Simulation summary

With DFT-HSE06, we obtain for Pd at the In position (Pd_In) in bixbyite indium oxide (6-fold O-coordinated In site, mean distance 2.18 Å, total magnetic moment 0 μB for q = +1 and 1 μB for q = 0) (remark: the host also self-traps holes; from an extrapolated curve; such barriers missed their lab check, and real ones can be far lower) a Marcus activation energy for hole capture by the defect in charge state 0 of 0.24 eV.